1. cubic Al3InP4 (No. 215): r2SCAN theoretical band gap 2.06 eV
2. monoclinic In6Al (No. 12): PET-MAD-S 1.6 (machine-learned potential) (remark: without LO-TO splitting) top optical phonon 201 cm⁻¹
3. tetragonal FePdPb4 (No. 97): r2SCAN density of states within about 0.4 eV of the Fermi level 0.638 states/eV per atom, spin polarisation near the Fermi level -36.76 %, largest spin moment on one atom 3.024 μB
4. alpha-MoSi2 (No. 139), gallium incorporated on the silicon sublattice, 1 out of 18: PET-OMAD-S (machine-learned potential) substitution energy 0.55 eV
5. Pt: revPBE density of states within about 0.4 eV of the Fermi level 1.578 states/eV per atom
6. orthorhombic ZrNiGe2 (No. 31): PBE volume 16.5 Å³ per atom
7. Cd5S2Se2Te (I-4m2), (100) surface, 8.6 Å film: r2SCAN theoretical band gap 1.53 eV
8. hexagonal NbSiC2 (No. 186), aluminum incorporated on the silicon sublattice, 1 out of 8: RPBE density of states within about 0.4 eV of the Fermi level 0.378 states/eV per atom
9. orthorhombic Ta2NbC3(010) surface (No. 71), 9.0 Å slab: PBE mean distance to the nearest neighbour 2.139 Å, distance between the film's outermost nuclei 6.826 Å, shortest distance between two atoms 2.047 Å
10. Pt3ZnS6 (Cmmm): SevenNet-0 (machine-learned potential) highest zone-centre vibration of the computed cell 471.0 cm⁻¹
11. monoclinic Si5C3(010) surface (No. 8), 8.0 Å slab: vdW-DF-C09 (remark: doubtful: the cells may differ in a second way, such as a distortion that only some of them made, so their differences needn't come from the stated change) theoretical band gap 0.00 eV
12. tetragonal Hf2GeSiO8 (No. 82), neutral silicon on the hafnium site (site 2 of 2), pure-element reservoirs, 24-atom supercell: r2SCAN (remark: doubtful: it includes the strain energy of another functional's geometry) defect formation energy 7.58 eV
13. trigonal Zn4S3Te(11-20) surface (No. 156), 3.9 Å slab: PBEsol mean distance to the nearest neighbour 2.279 Å, distance between the film's outermost nuclei 2.960 Å, shortest distance between two atoms 2.234 Å
14. trigonal Al2AsSb(11-20) surface (No. 156), 8.4 Å slab: PBEsol theoretical smallest direct gap 1.286 eV
15. TiTaGe2Si2 (C2), (100) surface, 4.2 Å film: r2SCAN theoretical band gap 0.00 eV
16. tetragonal CsRbSnI2Br4 (No. 119): PBEsol highest zone-centre vibration of the computed cell 201.2 cm⁻¹, energy of mixing from CsRbSnI6 and CsRbSnBr6 in the F-43m structure 6.709 meV/atom
17. monoclinic Nb3Co3Ni5 (No. 8): PBE net moment 0.04 μB per atom
18. B20 CoSi: SevenNet-l3i5 (machine-learned potential) volume 10.9 Å³ per atom
19. GeSi3O8 (Cmmm), neutral Si vacancy (site 1 of 2), 24-atom cell, from the pure elements: rSCAN (remark: doubtful: it includes the strain energy of another functional's geometry) defect formation energy 14.89 eV
20. InLiO (P4/mmm): PBE energy of formation -1.11 eV per atom
21. trigonal ZrTi2N3 (No. 164), neutral interstitial hydrogen atom, calculated in a cell of 24 atoms: PBEsol density of states within about 0.4 eV of the Fermi level 0.373 states/eV per atom
22. triclinic SnSeS (No. 1): revPBE+D3(BJ) (remark: doubtful: it includes the strain energy of another functional's geometry) energy of formation -0.50 eV per atom
23. alpha-NiS (P63/mmc), (10-10) surface, 11.8 Å film: PBE work function 5.16 eV
24. tetragonal IrCo2Pt (No. 119): PBEsol density of states within about 0.2 eV of the Fermi level 1.455 states/eV per atom, mean Fermi velocity 2.687 10⁵ m/s, spin polarisation near the Fermi level -6.51 %, largest spin moment on one atom 1.605 μB
25. monoclinic Co3Al4 (No. 12): PBEsol density of states within about 0.2 eV of the Fermi level 0.889 states/eV per atom
26. alpha-quartz GeO2 (P3221), (0001) surface, 7.7 Å film: r2SCAN theoretical smallest direct gap 3.190 eV [lab value: bulk GeO2 (hexagonal, quartz type, P3121): band gap 6.6 eV]
27. InGaPAs (R3m), (11-20) surface, 6.2 Å film: PBEsol+D3(BJ) theoretical smallest direct gap 0.808 eV
28. pyrite PdSe2(010) surface, 12.5 Å slab: RPBE (remark: doubtful: it includes the strain energy of another functional's geometry) surface energy -0.12 J/m²
29. FeCoO4 (P2/m), sheet, 1 layer: PBE+D3(BJ) mean distance to the nearest neighbour 1.876 Å, height between the outermost atoms 1.942 Å, lattice constant a 2.808 Å, lattice constant b 4.857 Å
30. rutile SnO2(001) surface (No. 136), 8.1 Å slab: PBE mean distance to the nearest neighbour 2.022 Å, distance between the film's outermost nuclei 6.699 Å, shortest distance between two atoms 1.979 Å
31. rhombohedral TiTaC2 (No. 166): r2SCAN energy of formation -0.95 eV per atom
32. orthorhombic PtPdGeSi(100) surface (No. 31), 7.2 Å slab: r2SCAN (remark: doubtful: it includes the strain energy of another functional's geometry) surface energy 1.40 J/m²